Simulation summary

WC run on Li2SSeSiTe2Zn (P1) finished: ΔE_mix vs. C2 Li2ZnSiSe2Te2 and C2 Li2ZnSiS2Te2 = 1.301 meV per atom